At the PBE0-D3(BJ)//ωB97X-D3(BJ) level, the gas-phase dissociative electron attachment e⁻ + SnMe(OH) → Sn(OH)⁻ + CH3 (remark: not checked against measurements) shows a thermochemical threshold E_th(0 K) of 1.51 eV. According to CCSD(T)//ωB97X-D3(BJ), the gas-phase dissociative electron attachment e⁻ + BCl2(OiPr) → BCl2 + OiPr⁻ (remark: not checked against measurements) has a thermochemical threshold E_th(0 K) of 4.14 eV.